Simulation summary

At the evGW0@r2SCAN level, GaAlBP3 (P3m1) (+1.5% biaxial strain in the (0001) plane) shows a computed lowest direct bandgap of 1.972 eV.
According to PET-MAD-S 1.6 (machine-learned potential), Mg2Zn3S4Se (Imm2) has a minimum optical phonon frequency ω_min at the Γ point (imaginary modes negative) of 53.47 1/cm.
At the GGA-PBEsol level, CdZn2Te3 (Cmc21) shows a harmonic average of the effective mass of holes over crystal directions of 0.207 m₀, a shear modulus (VRH average) of 19.35 GPa, a Young's modulus E in the Hill approximation of 50.97 GPa, a Poisson's ratio from the Hill-averaged bulk and shear moduli of 0.317 and a longitudinal acoustic velocity (polycrystalline average) of 3.532 km/s.
According to MACE-MPA-0 (machine-learned potential), monoclinic SnPbGe₄ (Cm) has a maximum zone-centre phonon frequency ω_max of the modelled cell of 231.9 1/cm and a SnGe₂–PbGe₂ mixing energy (Imma endmembers as reference) of 12.83 meV/atom.
According to HSE06 hybrid DFT, Ti2Ir2BiSb (P-4m2) (on the lattice of Hf2Ir2BiSb) has a computed lowest direct bandgap of 1.465 eV.
According to DD-RSH-CAM, rhombohedral AuSiAs (R3m) (-1.5% uniaxial deformation along [112̄0]) has a computed lowest direct bandgap of 1.901 eV.
According to r2SCAN meta-GGA, tetragonal MgCdSi₂P₄ (I4̄) (under biaxial strain of -2.4% in the (001) plane) has an elastic strain energy of 7.856 meV/atom and an average in-plane stress (tensile positive) of -2.565 GPa.
At the AM05 level, tetragonal LiSr₂AgO₄ (P4/mmm) (+1.5% uniaxial deformation along [001]) shows a minimum optical phonon frequency ω_min at the Γ point (imaginary modes negative) of 99.55 1/cm.